{"formula": "tetragonal RbLiHgS2", "sg": "I-4m2", "xc": "r2SCAN+rVV10", "nearest-neighbour bond length d(Hg–S) [angstrom]": 2.56, "nearest-neighbour bond length d(Li–S) [angstrom]": 2.56, "nearest-neighbour bond length d(Rb–S) [angstrom]": 3.52}
{"formula": "hexagonal Sc3Zr3FeSb2", "sg": "P-62m", "xc": "r2SCAN", "nearest-neighbour bond length d(Zr–Fe) [angstrom]": 2.65, "nearest-neighbour bond length d(Zr–Sb) [angstrom]": 3.03, "nearest-neighbour bond length d(Sc–Sb) [angstrom]": 3.05}
{"formula": "cubic WFe2", "sg": "Fd-3m", "xc": "r2SCAN", "Fe–Fe nearest-neighbor distance [angstrom]": 2.39, "nearest-neighbour bond length d(W–Fe) [angstrom]": 2.80}
{"formula": "Ca2Ni3Al9", "sg": "C2/c", "xc": "r2SCAN", "nearest-neighbour bond length d(Ni–Al) [angstrom]": 2.49, "nearest-neighbour bond length d(Ca–Al) [angstrom]": 2.97}
{"formula": "tetragonal BaIrGe3", "sg": "I4mm", "xc": "r2SCAN", "nearest-neighbour bond length d(Ir–Ge) [angstrom]": 2.46, "nearest-neighbour bond length d(Ba–Ge) [angstrom]": 3.35}
{"formula": "DyAuSn", "sg": "P63mc", "xc": "r2SCAN", "nearest-neighbour bond length d(Au–Sn) [angstrom]": 2.80, "nearest-neighbour bond length d(Dy–Au) [angstrom]": 2.97}
{"formula": "KCa2CeBr8", "sg": "P2/m", "xc": "r2SCAN+U", "nearest-neighbour bond length d(Ca–Br) [angstrom]": 2.86, "nearest-neighbour bond length d(Ce–Br) [angstrom]": 2.90, "nearest-neighbour bond length d(K–Br) [angstrom]": 3.15}
{"formula": "orthorhombic V12Ga3Sb", "sg": "Pmmm", "xc": "r2SCAN", "V–V nearest-neighbor distance [angstrom]": 2.28, "nearest-neighbour bond length d(V–Ga) [angstrom]": 2.64, "nearest-neighbour bond length d(V–Sb) [angstrom]": 2.73}
{"formula": "Rb3H2(BH4)", "sg": "Cmc21", "xc": "r2SCAN", "nearest-neighbour bond length d(B–H) [angstrom]": 1.22, "nearest-neighbour bond length d(Rb–H) [angstrom]": 2.85}
{"formula": "orthorhombic TaNiRhIr", "sg": "Pmmm", "xc": "r2SCAN", "nearest-neighbour bond length d(Ni–Rh) [angstrom]": 2.68, "nearest-neighbour bond length d(Ta–Ir) [angstrom]": 2.68}
{"formula": "SrBiS3", "sg": "P212121", "xc": "r2SCAN+rVV10", "S–S nearest-neighbor distance [angstrom]": 2.09, "nearest-neighbour bond length d(Bi–S) [angstrom]": 2.52, "nearest-neighbour bond length d(Sr–S) [angstrom]": 2.93}
{"formula": "tetragonal Hf2TiCu2Zn5", "sg": "P4/mbm", "xc": "r2SCAN", "nearest-neighbour bond length d(Cu–Zn) [angstrom]": 2.44, "nearest-neighbour bond length d(Hf–Cu) [angstrom]": 2.53, "nearest-neighbour bond length d(Ti–Zn) [angstrom]": 2.75}
{"formula": "monoclinic MgZrS3", "sg": "P21/m", "xc": "r2SCAN", "nearest-neighbour bond length d(Mg–S) [angstrom]": 2.48, "nearest-neighbour bond length d(Zr–S) [angstrom]": 2.48}
{"formula": "rhombohedral SrPd2Al", "sg": "R-3m", "xc": "r2SCAN", "nearest-neighbour bond length d(Pd–Al) [angstrom]": 2.57, "nearest-neighbour bond length d(Sr–Pd) [angstrom]": 3.22}
{"formula": "hexagonal Li3Ir2H9", "sg": "P63/mmc", "xc": "r2SCAN", "nearest-neighbour bond length d(Ir–H) [angstrom]": 1.60, "nearest-neighbour bond length d(Li–H) [angstrom]": 2.18}
{"formula": "monoclinic TaTe2Br2", "sg": "C2/m", "xc": "r2SCAN+rVV10", "Te–Te nearest-neighbor distance [angstrom]": 2.66, "nearest-neighbour bond length d(Ta–Br) [angstrom]": 2.77}
{"formula": "C11H15BO3", "sg": "P-1", "xc": "r2SCAN+rVV10", "nearest-neighbour bond length d(H–O) [angstrom]": 0.98, "nearest-neighbour bond length d(C–H) [angstrom]": 1.09, "nearest-neighbour bond length d(B–O) [angstrom]": 1.36, "C–C nearest-neighbor distance [angstrom]": 1.39, "nearest-neighbour bond length d(C–O) [angstrom]": 1.42}
{"formula": "RbNiUTe3", "sg": "P21/m", "xc": "r2SCAN+rVV10", "nearest-neighbour bond length d(Ni–Te) [angstrom]": 2.52, "nearest-neighbour bond length d(U–Te) [angstrom]": 3.03, "nearest-neighbour bond length d(Rb–Te) [angstrom]": 3.63}
{"formula": "tetragonal La5PdTe4", "sg": "I4/mmm", "xc": "r2SCAN+rVV10", "nearest-neighbour bond length d(La–Pd) [angstrom]": 2.87, "nearest-neighbour bond length d(La–Te) [angstrom]": 3.22}
{"formula": "tetragonal CuAu7Ga2Sb2", "sg": "I4/mmm", "xc": "r2SCAN", "nearest-neighbour bond length d(Au–Ga) [angstrom]": 2.48, "nearest-neighbour bond length d(Au–Sb) [angstrom]": 2.77, "nearest-neighbour bond length d(Cu–Au) [angstrom]": 2.81}
{"formula": "orthorhombic LaAgSn2", "sg": "Cmcm", "xc": "r2SCAN", "nearest-neighbour bond length d(Ag–Sn) [angstrom]": 2.64, "nearest-neighbour bond length d(La–Sn) [angstrom]": 3.55}
{"formula": "LuO(OH)", "sg": "P21/m", "xc": "r2SCAN", "nearest-neighbour bond length d(O–H) [angstrom]": 0.96, "nearest-neighbour bond length d(Lu–O) [angstrom]": 2.22}
{"formula": "monoclinic Cs2Pb2Te3", "sg": "C2/c", "xc": "r2SCAN+rVV10", "nearest-neighbour bond length d(Pb–Te) [angstrom]": 3.03, "nearest-neighbour bond length d(Cs–Te) [angstrom]": 3.78}
{"formula": "V4GeC2", "sg": "R-3m", "xc": "r2SCAN", "nearest-neighbour bond length d(V–C) [angstrom]": 2.02, "nearest-neighbour bond length d(V–Ge) [angstrom]": 2.69}
{"formula": "tetragonal Sc2Cu4As5", "sg": "I4/mmm", "xc": "r2SCAN", "nearest-neighbour bond length d(Cu–As) [angstrom]": 2.47, "As–As nearest-neighbor distance [angstrom]": 2.67, "nearest-neighbour bond length d(Sc–As) [angstrom]": 2.84}
{"formula": "Tutton's salt Cs2Ni(SO4)2·6H2O", "xc": "r2SCAN+U", "nearest-neighbour bond length d(H–O) [angstrom]": 0.98, "nearest-neighbour bond length d(S–O) [angstrom]": 1.48, "nearest-neighbour bond length d(Ni–O) [angstrom]": 2.04, "nearest-neighbour bond length d(Cs–O) [angstrom]": 3.05}
{"formula": "monoclinic Ag6AuIn2", "sg": "C2/m", "xc": "r2SCAN", "Ag–Ag nearest-neighbor distance [angstrom]": 2.90, "nearest-neighbour bond length d(Au–In) [angstrom]": 2.90, "nearest-neighbour bond length d(Ag–In) [angstrom]": 2.91}
{"formula": "monoclinic C3H5CuIN3S", "sg": "P21/c", "xc": "r2SCAN+rVV10", "nearest-neighbour bond length d(N–H) [angstrom]": 1.02, "nearest-neighbour bond length d(C–H) [angstrom]": 1.08, "nearest-neighbour bond length d(C–N) [angstrom]": 1.30, "nearest-neighbour bond length d(C–S) [angstrom]": 1.70, "nearest-neighbour bond length d(Cu–S) [angstrom]": 2.29, "nearest-neighbour bond length d(Cu–I) [angstrom]": 2.60}
{"formula": "LiTlGa2Cl8", "sg": "R-3", "xc": "r2SCAN+rVV10", "nearest-neighbour bond length d(Ga–Cl) [angstrom]": 2.18, "nearest-neighbour bond length d(Li–Cl) [angstrom]": 2.58, "nearest-neighbour bond length d(Tl–Cl) [angstrom]": 3.54}
{"formula": "Ba8PdAg2", "sg": "C2/m", "xc": "r2SCAN", "nearest-neighbour bond length d(Ba–Pd) [angstrom]": 3.15, "nearest-neighbour bond length d(Ba–Ag) [angstrom]": 3.37}
{"formula": "monoclinic Y3Ag2Al4", "sg": "C2/m", "xc": "r2SCAN", "Al–Al nearest-neighbor distance [angstrom]": 2.64, "nearest-neighbour bond length d(Ag–Al) [angstrom]": 2.65, "nearest-neighbour bond length d(Y–Al) [angstrom]": 3.05}
{"formula": "Pt2AgZn6", "sg": "C2/m", "xc": "r2SCAN", "nearest-neighbour bond length d(Pt–Zn) [angstrom]": 2.66, "nearest-neighbour bond length d(Ag–Zn) [angstrom]": 2.69}